Calculated properties

PET-OMat-S (machine-learned potential) gives the V_Ir× defect (site 1 of 4) in Ir9Sc2Zr in P4/mmm (relative to the pure elements, supercell of 24 atoms) a defect formation energy of 2.20 eV.
GGA-PBEsol predicts that the Pd_Mo× defect in Hf2MoPd in Fm-3m (relative to the pure elements, supercell of 32 atoms) (remark: doubtful) has a defect formation energy of -0.84 eV.
MACE-MPA-0 (machine-learned potential) predicts that the V_As× defect in AsNbOY in P4/nmm (relative to the pure elements, supercell of 32 atoms) has a defect formation energy of 2.41 eV.
PET-OMat-S (machine-learned potential) predicts that the V_Sr× defect in Co2SrZn3 in P6/mmm (relative to the pure elements, supercell of 36 atoms) has a defect formation energy of 2.27 eV.
PET-OMat-S (machine-learned potential) predicts that a neutral Ni vacancy in Rh3NiB2 in C2/m (36-atom cell, from the pure elements) has a defect formation energy of 0.68 eV.
GGA-PBEsol gives the F_i× defect in BeCdSe2 in P-4m2 (relative to the pure elements, supercell of 32 atoms) a defect formation energy of -1.98 eV.
BEEF-vdW gives the O_i× defect in NP3V5 in P63/mcm (relative to the pure elements, supercell of 36 atoms) (remark: doubtful: it includes the strain energy of another functional's geometry) a defect formation energy of 2.43 eV.
GGA-PBEsol predicts that the V_Ta× defect in Co9MoTa2 in P-3m1 (relative to the pure elements, supercell of 36 atoms) has a defect formation energy of 4.44 eV.
GGA-PBEsol gives the V_Cu× defect (11-fold site) in AgCu5P in P4/mmm (relative to the pure elements, supercell of 28 atoms) a defect formation energy of 0.71 eV.
GGA-PBEsol gives the V_Ge× defect in Ba9Ge4O in C2/m (relative to the pure elements, supercell of 28 atoms) (remark: doubtful: it relaxed to a cell whose proportions differ from the given one's by over 8%) a defect formation energy of 2.01 eV.
LDA gives the V_Ga× defect (site 3 of 3) in AlAs7Ga6 in Imm2 (relative to the pure elements, supercell of 28 atoms) (remark: doubtful: it includes the strain energy of another functional's geometry) a defect formation energy of 3.55 eV.
GGA-PBEsol gives a neutral Rh vacancy in Ti5Rh3 in P63/mcm (32-atom cell, Ti-rich) a defect formation energy of 1.63 eV.
BEEF-vdW predicts that the V_In× defect in InMg5Rh4 in P4/mmm (relative to the pure elements, supercell of 40 atoms) (remark: doubtful: it includes the strain energy of another functional's geometry) has a defect formation energy of 0.60 eV.
PET-OMat-S (machine-learned potential) gives the C_N× defect (next to 5 Hf and 1 Zr) in C3Hf5N3Zr in Amm2 (relative to the pure elements, supercell of 24 atoms) a defect formation energy of 1.52 eV.
PET-OMAD-S (machine-learned potential) predicts that the Al_In× defect (site 1 of 3) in AlGa3In3Sb7 in P1 (relative to the pure elements, supercell of 28 atoms) has a defect formation energy of -0.08 eV.
vdW-DF2 gives the V_W× defect in Mn2SiW in P4/mmm (relative to the pure elements, supercell of 32 atoms) (remark: doubtful: it includes the strain energy of another functional's geometry) a defect formation energy of 0.96 eV.
LDA gives the V_N× defect (site 2 of 4) in Al3Ga2N4P in R3m (relative to the pure elements, supercell of 30 atoms) (remark: doubtful: it includes the strain energy of another functional's geometry) a defect formation energy of 3.69 eV.
LDA gives the N_P× defect in B3N2P in C222 (relative to the pure elements, supercell of 24 atoms) (remark: doubtful: it includes the strain energy of another functional's geometry) a defect formation energy of -2.65 eV.
mBEEF gives the Ta_V× defect (site 2 of 2) in C6Ta2V3W in C2/m (relative to the pure elements, supercell of 24 atoms) (remark: doubtful: it includes the strain energy of another functional's geometry) a defect formation energy of -0.22 eV.
r²SCAN predicts that the V_Lu× defect in Fe2Lu in P63/mmc (Fe-rich case, periodic cell with 36 atoms) (remark: doubtful: it includes the strain energy of another functional's geometry) has a defect formation energy of 2.02 eV.
LDA predicts that a neutral As vacancy (next to 4 In) in InGa2PAs2 in P3m1 (36-atom cell, from the pure elements) (remark: doubtful: it includes the strain energy of another functional's geometry) has a defect formation energy of 1.93 eV.
r²SCAN predicts that the Au_La× defect in AuGa4La2Rh3 in P-4m2 (relative to the pure elements, supercell of 30 atoms) has a defect formation energy of 3.30 eV.
MACE-MPA-0 (machine-learned potential) predicts that a neutral Ga vacancy (next to 2 As and 2 Sb) in Ga4AlAs2Sb3 in Cm (30-atom cell, from the pure elements) has a defect formation energy of 1.59 eV.
GGA-PBEsol predicts that a neutral Ag vacancy in La5Ag2Sb in I4/mcm (32-atom cell, from the pure elements) has a defect formation energy of 1.07 eV.
GGA-PBEsol predicts that the V_In× defect in GeInPt5 in P4/mmm (relative to the pure elements, supercell of 28 atoms) has a defect formation energy of 3.50 eV.
r²SCAN predicts that the In_i× defect in CdCl6InTi in P312 (relative to the pure elements, supercell of 27 atoms) has a defect formation energy of 0.67 eV.
r²SCAN gives a neutral N-on-Mo antisite in HfMoN2 in P-6m2 (32-atom cell, from the pure elements) a defect formation energy of 0.62 eV.
r²SCAN gives the V_Se× defect (site 2 of 2) in ordered Mg0.5Cd0.5Se in Pmc21 (relative to the pure elements, supercell of 32 atoms) a defect formation energy of 3.51 eV.
SevenNet-l3i5 (machine-learned potential) predicts that the V_Ti× defect in Mo7Ti in P4/mmm (Mo-rich case, periodic cell with 32 atoms) has a defect formation energy of 3.07 eV.
HSE06 predicts that the V_Ba× defect in Ba2Sr7 in P-3m1 (Ba-rich case, periodic cell with 36 atoms) (remark: doubtful: it includes the strain energy of another functional's geometry) has a defect formation energy of 0.73 eV.
SevenNet-0 (machine-learned potential) predicts that a neutral Mg-on-In antisite (4-fold site) in MgSnIn4Se8 in R3m (28-atom cell, from the pure elements) has a defect formation energy of -1.22 eV.
SCAN+rVV10 gives the Ir_i× defect in AgGa4Ir3La2 in P-4m2 (relative to the pure elements, supercell of 30 atoms) (remark: doubtful: it includes the strain energy of another functional's geometry) a defect formation energy of 0.56 eV.